Computed values

DFT (r2SCAN) predicts that KTlO (Pnma) has a theoretical band gap of 1.79 eV.

When LiGaO2 (Pna21) is measured, the band gap is 5.2 eV. hybrid DFT (HSE06) predicts that α-LiGaO2 has a theoretical band gap of 6.00 eV.

hybrid DFT (HSE06) predicts that Na4Al3Ge3O12I (P-43n) has a theoretical band gap of 4.85 eV.

When WS2 (phase not stated) is measured, the band gap is 1.35 eV (298 K, bulk). r²SCAN+rVV10 gives 2M-WS2 (C2/m) a theoretical band gap of 0.00 eV.

DFT (r2SCAN) predicts that Ra2Nb2O7 (Cmc2_1) has a theoretical band gap of 3.40 eV.

Measurements on AlN (P63mc) find a band gap of 6.2 eV (wurtzite, 298 K). hybrid DFT (HSE06) predicts that wurtzite AlN (P6_3mc) has a theoretical band gap of 5.60 eV.

r²SCAN+D4 gives AlOI (Pmmn) a theoretical band gap of 2.62 eV.

DFT (r2SCAN) gives La5Mg (P-3m1) a theoretical band gap of 0.00 eV.

DD-r²SCANH predicts that Ca2Mg(BO3)2 (C2/m) has a theoretical band gap of 8.19 eV.

DD-r²SCANH with spin-orbit coupling predicts that Cs3KAu4 (Im-3m) has a theoretical band gap of 0.86 eV.

DFT (r2SCAN) gives Ac2ZnO4 (I4/mmm) a theoretical band gap of 1.25 eV.

As measured, Mg3Bi2 (amorphous) has an optical gap of 0.15 eV (film, possibly lowered by composition fluctuations, optical measurements). hybrid DFT (HSE06) gives α-Mg3Bi2 (P-3m1) a theoretical band gap of 0.24 eV.

r²SCAN+rVV10 predicts that K5Ba2P3 (P6_3/mmc) has a theoretical band gap of 1.42 eV.

hybrid DFT (HSE06) predicts that α-LiNH2 has a theoretical band gap of 4.88 eV.

r²SCAN+rVV10 predicts that ullmannite-type IrSbS has a theoretical band gap of 1.71 eV.

Experiment gives RuS2 (Pa-3) a band gap of 1.4 eV (laurite, approximate value). DD-r²SCANH with spin-orbit coupling predicts that laurite (RuS2) has a theoretical band gap of 1.31 eV.

DFT (PBEsol) gives La6LuGa (Fm-3m) a theoretical band gap of 0.00 eV.

DFT (PBEsol) predicts that LaYAu (Pnma) has a theoretical band gap of 0.00 eV.

hybrid DFT (HSE06) predicts that LiSi (I41/a) has a theoretical band gap of 0.22 eV.

hybrid DFT (HSE06) predicts that HgSnCl3 (C2/m) has a theoretical band gap of 3.02 eV.

DFT (PBEsol) gives Cu3InS4 (P-4m2) a theoretical band gap of 0.00 eV.

hybrid DFT (HSE06) gives NiSbAs (Cc) a theoretical band gap of 0.78 eV.

hybrid DFT (HSE06) gives LiPN2 (I-42d) a theoretical band gap of 5.13 eV.

DFT (r2SCAN) gives LiMoB4 (P6/mmm) a theoretical band gap of 0.00 eV.